Simulation summary

Calculations on CsMg4PAs2 (space group P4/mmm) (+1% biaxial strain in the (100) plane) with r2SCAN+SOC yield a ΔE vs. the undeformed cell of 1.181 meV atom⁻¹ and an avg. in-plane stress (+ = tension) of 0.705 GPa. Calculations on CuCd2GaS4 (space group I-4) with DFT-r2SCAN yield a volume of 21.7 Å^3/atom. With DFT-HSE06, we obtain for BiSb (space group R3m) a lowest Γ-point phonon frequency excluding acoustic modes (imaginary reported as negative) of 108.4 cm⁻¹. With DFT-r2SCAN, we obtain for ScPtGa (space group P-6m2) a basal-plane resistivity scaling figure of merit (ρ0λ) of 16.30 10⁻¹⁶ Ω m² and a ρλ along the c-axis of 9.921 10⁻¹⁶ Ω m². With DFT-r2SCAN, we obtain for Cd₃Mg₂Se₃Te₂ (space group R3m) a volume of 30.4 Å^3/atom. With DFT-PBEsol, we obtain for Co₄Ni₂Pt₃ (space group C2/m) a volume of 12.3 Å^3/atom. Calculations on AgRhSe₂ (space group R-3m) with DFT-HSE06 yield a calculated minimum vertical band gap of 1.295 eV. With DFT-r2SCAN, we obtain for AuO₄Sb (space group C2/c) (remark: without LO-TO splitting) a highest-frequency Γ mode without LO–TO splitting of 711 cm⁻¹. Calculations on Ge₃PbSiSn₇ (space group P3m1) (under 1.5 GPa pressure) with DFT-PBEsol (remark: without LO-TO splitting) yield a highest-frequency Γ mode without LO–TO splitting of 315 cm⁻¹. Calculations on S₂Zr (space group P2₁/c) with mBJ yield a calculated bandgap of 1.28 eV. In experiments on S2Zr (P-3m1), the band gap is 1.68 eV (n-type). With DFT-HSE06, we obtain for stannite-type Cu₂MnSe₄Sn ((001) biaxial strain, ε∥ = +2%, ε⊥ = 0) (remark: doubtful) a calculated bandgap of 0.68 eV. In the lab, unstrained Cu2MnSe4Sn (kesterite, I-4) shows a band gap of 0.88 eV (direct). With DFT-r2SCAN, we obtain for Al₂MoTi₂ (space group Amm2) an E_form of -0.28 eV atom⁻¹. With DFT-r2SCAN, we obtain for Nb3IrPt2 (space group P4/mmm) a D(E) averaged from about 0.2 eV below to about 0.2 eV above EF of 0.629 states/eV per atom, an unscreened plasma energy averaged over polarisation directions of 6.298 eV, an unscreened plasma energy in the basal plane of 6.946 eV, a ħω_p,c of 4.743 eV, a product of resistivity and electron mean free path, averaged over directions of 8.200 10⁻¹⁶ Ω m² and a basal-plane resistivity scaling figure of merit (ρ0λ) of 6.652 10⁻¹⁶ Ω m². With HSEsol, we obtain for FePdScZr (space group I4/mmm) (remark: doubtful) a volume of 17.3 Å^3/atom. With optB88-vdW, we obtain for BeLiO₄V (space group I-4) (+0.75% equibiaxial strain in (100)) a ΔE vs. the undeformed cell of 0.228 meV atom⁻¹ and an avg. in-plane stress (+ = tension) of 0.908 GPa. Calculations on CsAuHgTe2 (space group Cmme) with vdW-DF-cx yield a direction-averaged hole mass mh (harmonic mean) of 0.433 m₀. Calculations on Zr3Ni2Ga (space group P4/mmm) with vdW-DF-cx yield a D(E) averaged from about 0.2 eV below to about 0.2 eV above EF of 0.864 states/eV per atom. Calculations on InIrRhTa (space group I-4m2) with DFT-PBEsol (remark: without LO-TO splitting) yield a highest-frequency Γ mode without LO–TO splitting of 199 cm⁻¹. With PET-MAD-S 1.6 (machine-learned potential), we obtain for Co₂NbRu (space group P4/mmm) (applied [001]–[110] shear of +4.5%) a ΔE vs. the undeformed cell of 13.30 meV atom⁻¹ and a shear stress component of 7.391 GPa. Calculations on LiTe₂Y (space group I4₁/amd) with HSEsol+SOC yield an elastic stiffness constant C13 of 15.07 GPa, an elastic stiffness constant C33 of 62.09 GPa, an elastic stiffness constant C44 of 20.34 GPa, a Poisson's ratio from the Hill-averaged bulk and shear moduli of 0.236, a vL (polycrystal) of 3.836 km/s and a polycrystalline transverse sound velocity of 2.253 km/s. With DFT-r2SCAN, we obtain for NaRhSe₂ (space group R-3m) (constrained to the NaRhS₂ lattice) a lowest Γ-point phonon frequency excluding acoustic modes (imaginary reported as negative) of 182.1 cm⁻¹. Calculations on KB2BiO6 (space group R-3) with DFT-r2SCAN yield a lowest Γ-point phonon frequency excluding acoustic modes (imaginary reported as negative) of 111.2 cm⁻¹, a mean high-frequency relative permittivity of 3.462, a long-wavelength index of refraction (isotropic average) of 1.861 and a double refraction (ne − no) of -0.394. With r2SCAN+rVV10, we obtain for I₃Mo (space group C2/m) a volume of 35.6 Å^3/atom. With DFT-r2SCAN, we obtain for Cs2AcLaSe4 (space group P2/m) an E_form of -2.10 eV atom⁻¹. Calculations on CoCuIn₃ (space group P3m1) (+2% equibiaxial strain in (11-20)) with DFT-r2SCAN yield a volume of 18.5 Å^3/atom. Calculations on CdGa2S4 (space group P-42m) with DFT-PBEsol yield a calculated bandgap of 1.72 eV. Experiment gives CdGa2S4 (I-4) a band gap of 3.44 eV (298 K, direct; nature of gap disputed, absorption). With DFT-PBEsol, we obtain for La₂O₆SnSr (space group R3) (remark: doubtful) a direction-averaged hole mass mh (harmonic mean) of 1.671 m₀. Calculations on CN₂Ni (space group Cmcm) with PET-OMat-S (machine-learned potential) yield an E_form of 0.18 eV atom⁻¹. Calculations on AgSrTe₃Y (space group Cmcm) with HSE12s+SOC yield a calculated bandgap of 1.17 eV. With DFT-PBEsol, we obtain for Ag₃BiO₆Tl₂ (space group C2/m) (remark: without LO-TO splitting) a highest-frequency Γ mode without LO–TO splitting of 530 cm⁻¹. Calculations on C₆Ta₃TiV₂ (space group P3m1) with optPBE-vdW yield an E_form of -0.66 eV atom⁻¹. With SG4, we obtain for Ge₄HfMo (space group C2/m) a volume of 16.1 Å^3/atom.